compound  symmetry  functional  computed band gap [eV]
SnPbF6  R-3  DD-r2SCANH with spin-orbit coupling  8.35